{"formula": "Pd3PtNi6 intermetallic", "sg": "Pm, #6", "case": "Pm order with 54% unlike pairs", "xc": "hybrid DFT (HSE06)", "magnetic moment per atom [μB per atom]": 0.72}
{"formula": "Cu2WO5", "sg": "C2/m", "xc": "optB88-vdW", "magnetic moment per atom [μB per atom]": 0.00}
{"formula": "zirconium titanium chromium sulfide (Zr2TiCrS8)", "sg": "P-3m1, #164", "xc": "DFT (LDA)", "magnetic moment per atom [μB per atom]": 0.18}
{"formula": "W2MnPd9 intermetallic", "sg": "P4/mmm, #123", "xc": "hybrid DFT (HSE06)", "magnetic moment per atom [μB per atom]": 0.61}
{"formula": "chromium silver selenide (Cr2AgSe4)", "sg": "Fd-3m, #227", "case": "spins up-up-down-down", "xc": "DFT (r2SCAN)", "magnetic moment per atom [μB per atom]": 0.00}
{"formula": "ErSeI", "sg": "Pmmn, #59", "case": "+1% biaxial strain in the (001) plane, other dimensions held", "xc": "rVV10", "remark": "not the ground state", "magnetic moment per atom [μB per atom]": 0.98}
{"formula": "manganese molybdenum phosphide (MnMoP2)", "sg": "P63/mmc, #194", "xc": "AM05", "magnetic moment per atom [μB per atom]": 0.34}
{"formula": "CoNi2Zn intermetallic", "sg": "P4/mmm, #123", "xc": "DFT (PBEsol)", "magnetic moment per atom [μB per atom]": 0.60}